{"formula": "atomic Al adsorbed on Rh(111) precovered with 11.9 Al per nm²", "case": "1.01 nm² cell", "xc": "rev-vdW-DF2", "remark": "the surface itself rearranges; the layer rearranges into a higher form than its reference, and a lower one may exist; the search may have missed a lower arrangement of the layer", "minimum bond length from adsorbed-species aluminum to surface rhodium [Å]": 2.48, "nearest-neighbour distance from adsorbate Al to surface Al [Å]": 2.70}